{"formula": "Al(C2H5)2I_ads → Al(C2H5)2_ads + I_ads on aluminum-terminated theta-phase CuAl2(001)", "xc": "optB88-vdW//rev-vdW-DF2", "remark": "the same calculation in rev-vdW-DF2 missed its lab check; the top lies below the separated reactants or products", "activation barrier relative to the adsorbed reactant [eV]": 0.17, "ETS − E(gas-phase reactant) [eV]": -1.47}